{"compound": "TcAl2", "space_group": "Immm", "method": "DFT (r2SCAN)", "net spin moment [μ_B/atom]": 0.24}
{"compound": "AgBi4Te7", "space_group": "P-3m1, #164", "method": "r²SCAN+rVV10", "volume [Å³/atom]": 33.0}
{"compound": "(2 1 1)-oriented LiRu3Al4 surface", "space_group": "Im-3m, #229", "method": "DFT (r2SCAN)", "surface energy γ [J m-2]": 2.21}
{"compound": "SrCdSi2P4", "space_group": "I-4, #82", "method": "DFT (r2SCAN)", "bulk modulus K [GPa]": 60}
{"compound": "Rb3NaRu2O8", "space_group": "P-3m1", "method": "DFT (r2SCAN)", "volume [Å³/atom]": 17.9}
{"compound": "TlTaBr3Cl3", "space_group": "R3m, #160", "method": "r²SCAN+rVV10", "formation energy per atom [eV/atom]": -1.29}
{"compound": "CuAu-ordered Ga0.5Al0.5As", "method": "HSE06+D3", "volume [Å³/atom]": 22.1}
{"compound": "Ca2PtTiO6", "space_group": "P2_1/c, #14", "method": "DFT (r2SCAN)", "net spin moment [μ_B/atom]": 0.00}
{"compound": "B2AsP", "space_group": "I-42d, #122", "method": "DFT (r2SCAN)", "calculated Eg^dir [eV]": 1.55}
{"compound": "BiSbSeBr", "space_group": "R-3m", "method": "the study of doping limits (r²SCAN+rVV10, against HSE06's band edges)", "p-type dopability limit above the valence band edge [eV]": -0.22}
{"compound": "GaAlS3", "space_group": "Cc, #9", "method": "DFT (r2SCAN)", "depth of the in-gap state of the self-trapped hole [eV]": 0.70, "self-trapped hole (STH) binding energy [eV]": 0.15}
{"compound": "Ba3Hf2O7", "space_group": "I4/mmm, #139", "method": "r²SCAN+U", "formation energy per atom [eV/atom]": -3.61}